Simulation summary

## tantalum molybdenum silicide (TaMo2Si6) (C222), neutral Mo-site vacancy, relative to the pure elements, supercell of 36 atoms
r2SCAN results
energy of formation: 3.31 eV

## calcium yttrium hafnium arsenide (Ca3YHf2As6) (C2/m), neutral As-site vacancy (site 2 of 2), relative to the pure elements, supercell of 36 atoms
r2SCAN results
energy of formation: 1.85 eV

## ferroelectric RbH2PO4, neutral Rb-site vacancy, relative to the pure elements, supercell of 32 atoms
HSE06 results
remark: doubtful: it includes the strain energy of another functional's geometry
energy of formation: 6.07 eV

## Y3RuAu2 intermetallic (P4/mmm), neutral antisite Au on the Y sublattice (8-fold site), relative to the pure elements, supercell of 24 atoms
PBEsol results
remark: doubtful
energy of formation: 1.19 eV

## Mg2Zn2S3Te (P3m1), neutral Mg vacancy (next to 1 S and 3 Te), 32-atom cell, from the pure elements
r2SCAN results
energy of formation: 2.61 eV

## PdNi3Ga3Al intermetallic (R3), neutral antisite Pd on the Al sublattice, relative to the pure elements, supercell of 32 atoms
HSE06 results
remark: doubtful: it includes the strain energy of another functional's geometry
energy of formation: 1.77 eV

## titanium tungsten molybdenum telluride (Ti2WMoTe8) (Pmm2), neutral Li at an interstitial site, relative to the pure elements, supercell of 24 atoms
r2SCAN-L results
remark: doubtful: it includes the strain energy of another functional's geometry
energy of formation: -1.26 eV

## Ca2AgIn8 intermetallic (P4/mmm), neutral In-site vacancy (site 1 of 3), relative to the pure elements, supercell of 33 atoms
r2SCAN results
energy of formation: 0.64 eV

## Cd4ZnS4Te (Cm), neutral Cd-site vacancy (site 1 of 4), relative to the pure elements, supercell of 30 atoms
PET-OMAD-S+D3(BJ) (machine-learned potential) results
energy of formation: 2.52 eV

## Na2Ti6O13 (C2/m), neutral O vacancy (site 2 of 7), 42-atom cell, from the pure elements
HSE06 results
remark: doubtful: it includes the strain energy of another functional's geometry
energy of formation: 5.95 eV

## titanium niobium tungsten nitride (TiNbWN3) (P-6), neutral N-site vacancy, relative to the pure elements, supercell of 36 atoms
PBEsol results
energy of formation: 4.46 eV

## GaAl6P4As3 (Imm2), neutral antisite As on the P sublattice (site 2 of 2), relative to the pure elements, supercell of 28 atoms
PBEsol results
energy of formation: 0.29 eV

## cadmium zinc selenide (Cd5ZnSe6) (P1), neutral Se-site vacancy (site 4 of 6), relative to the pure elements, supercell of 24 atoms
WC results
remark: doubtful: it includes the strain energy of another functional's geometry
energy of formation: 2.99 eV

## MoRh7 intermetallic (Fm-3m), neutral antisite Mo on the Rh sublattice (next to 2 Mo and 10 Rh), Rh-rich environment, 32 atoms per supercell
N12 results
remark: doubtful: it includes the strain energy of another functional's geometry
energy of formation: 0.37 eV

## In3Ga2Al3P8 (Pm), neutral P interstitial, 32-atom cell, from the pure elements
PBEsol results
energy of formation: 2.70 eV

## HfSb2 (P4/nmm), neutral Hf vacancy, 24-atom cell, Sb-rich
optB88-vdW results
remark: doubtful: it includes the strain energy of another functional's geometry
energy of formation: 1.32 eV

## CaFeO2Cl (C2/m), neutral Fe-site vacancy, relative to the pure elements, supercell of 30 atoms
GAM results
remark: not the ground state; doubtful: it includes the strain energy of another functional's geometry
energy of formation: 3.83 eV

## La3Rh9B2Ge (P-3m1), neutral Rh-site vacancy (14-fold site), relative to the pure elements, supercell of 30 atoms
SevenNet-l3i5 (machine-learned potential) results
remark: doubtful: it relaxed to a cell whose proportions differ from the given one's by over 8%
energy of formation: 1.05 eV

## palladium copper germanide (Pd6Cu2Ge) (P-62m), neutral Pd-site vacancy (12-fold site), relative to the pure elements, supercell of 27 atoms
MACE-MPA-0 (machine-learned potential) results
energy of formation: 1.11 eV

## MgBeCd2Te4 (Cm), neutral Be vacancy, 48-atom cell, from the pure elements
HSE06 results
remark: doubtful: it includes the strain energy of another functional's geometry
energy of formation: 2.59 eV

## Y8CGe3Te4 (R-3m), neutral Te-site vacancy (site 2 of 2), relative to the pure elements, supercell of 32 atoms
LDA results
remark: doubtful: it includes the strain energy of another functional's geometry
energy of formation: 4.06 eV

## copper bismuth oxide (Cu2Bi5O12) (C2/m), neutral O-site vacancy (next to 1 Bi and 2 Cu), relative to the pure elements, supercell of 38 atoms
LDA results
remark: doubtful: it includes the strain energy of another functional's geometry
energy of formation: 0.05 eV

## tantalum chromium sulfide (Ta2CrS6) (C2/m), neutral S-site vacancy (next to 2 Cr and 1 Ta), relative to the pure elements, supercell of 36 atoms
rVV10 results
energy of formation: 2.49 eV

## BaMgPdZn intermetallic (R3m), neutral native Pd interstitial, relative to the pure elements, supercell of 32 atoms
MACE-MPA-0 (machine-learned potential) results
energy of formation: -0.30 eV